At the r²SCAN level, a neutral chromium antisite on the boron site in Cr₃B₂ (P4/mbm) (30 atoms per supercell) (remark: doubtful: the result may have an error that comes from the set-up or the analysis) shows a mean outward displacement of first-shell atoms from the defect site of 0.081 Å.
At the r²SCAN+D3(BJ) level, a neutral Se vacancy (site 5 of 7) in Hf3ZrSe7Te (P3m1) (36-atom cell) shows a mean outward displacement of first-shell atoms from the defect site of 0.342 Å and a greatest distance moved by any host atom of 0.366 Å.
At the r²SCAN level, a neutral Y-on-Au antisite in Y2Rh3Au (R-3m) (24-atom cell) shows a mean outward displacement of first-shell atoms from the defect site of -0.011 Å and a greatest distance moved by any host atom of 0.117 Å.
At the r²SCAN level, a neutral Te vacancy in Y3AsTe2 (P-3m1) (54-atom cell) shows a mean outward displacement of first-shell atoms from the defect site of -0.207 Å and a greatest distance moved by any host atom of 0.349 Å.
At the PBEsol level, the neutral scandium vacancy (site 3 of 3) in Sc₃In₂GaN₆ (Amm2) (24 atoms per supercell) shows a mean outward displacement of first-shell atoms from the defect site of 0.136 Å and a greatest distance moved by any host atom of 0.380 Å.
According to PBEsol, the neutral barium vacancy (12-fold site) in Ba₃In₂O₅Se (P4/mmm) (33 atoms per supercell) has a mean outward displacement of first-shell atoms from the defect site of 0.156 Å and a greatest distance moved by any host atom of 0.373 Å.
At the r²SCAN level, the neutral aluminum vacancy in NbRh₂Al (P4/mmm) (32 atoms per supercell) shows a mean outward displacement of first-shell atoms from the defect site of -0.014 Å and a greatest distance moved by any host atom of 0.056 Å.
At the r²SCAN level, the neutral silver vacancy in Sc₄Ir₃Ag (P4/mmm) (32 atoms per supercell) shows a mean outward displacement of first-shell atoms from the defect site of -0.015 Å and a greatest distance moved by any host atom of 0.039 Å.
At the HSE06 level, the neutral tellurium vacancy (site 1 of 2) in ordered MgS₀.₂₅Te₀.₇₅ (Pmm2) (32 atoms per supercell) shows a mean outward displacement of first-shell atoms from the defect site of -0.336 Å and a greatest distance moved by any host atom of 0.572 Å.
According to r²SCAN, the neutral iridium vacancy (8-fold site) in Ir₂Ni₃Cu₃Al₈ (P4mm) (32 atoms per supercell) has a mean outward displacement of first-shell atoms from the defect site of -0.100 Å and a greatest distance moved by any host atom of 0.140 Å.
At the r²SCAN level, the neutral carbon vacancy in Ti₄CrCN₄ (R3m) (40 atoms per supercell) shows a mean outward displacement of first-shell atoms from the defect site of 0.072 Å and a greatest distance moved by any host atom of 0.075 Å.
At the r²SCAN level, the neutral indium vacancy (site 1 of 2) in In₂Ga₅AlP₈ (P3m1) (48 atoms per supercell) shows a mean outward displacement of first-shell atoms from the defect site of -0.370 Å and a greatest distance moved by any host atom of 0.389 Å.
According to HSE06, a neutral Te-on-Cd antisite (site 2 of 6) in Cd6S2SeTe3 (P3m1) (36-atom cell) has a mean outward displacement of first-shell atoms from the defect site of 0.185 Å and a greatest distance moved by any host atom of 0.220 Å.
According to r²SCAN, a neutral gold antisite on the arsenic site in SrAuAs (P6̄m2) (24 atoms per supercell) has a mean outward displacement of first-shell atoms from the defect site of 0.141 Å and a greatest distance moved by any host atom of 0.141 Å.
At the r²SCAN level, a neutral Te vacancy (next to 3 Hg and 1 Zn) in MgHgZn2Te4 (P3m1) (32-atom cell) shows a mean outward displacement of first-shell atoms from the defect site of -0.376 Å and a greatest distance moved by any host atom of 0.745 Å.
According to r²SCAN, a neutral Ga-on-Al antisite (site 3 of 3) in In2Ga2Al3As7 (Cm) (56-atom cell) has a mean outward displacement of first-shell atoms from the defect site of 0.004 Å and a greatest distance moved by any host atom of 0.004 Å.